With MACE-MPA-0 (machine-learned potential), we obtain for the manganese zinc gallium carbide Mn4ZnGaC2 in P-6m2 a formation energy of -0.16 eV/atom. Calculations on intermetallic TaCo3 in P6_3/mmc with PBEsol yield a formation energy of -0.27 eV/atom.